LDA gives a (100) slab of NbIr₈ (I4/mmm) (t_film = 8.2 Å) (remark: doubtful: it includes the strain energy of another functional's geometry) a surface energy γ of 4.0 J m-2.

r2SCAN predicts that a neutral Pd vacancy (site 2 of 5) in RhPd12Ag3 (P4/mmm) (32-atom cell, from the pure elements) has a ΔEf of 1.1 eV.